We ran vdW-DF-cx on a (11-20) slab of InAl3P2As2 (R3m, no. 160) (slab thickness = 10.0 Å) and found that its computed band gap is 0.96 eV.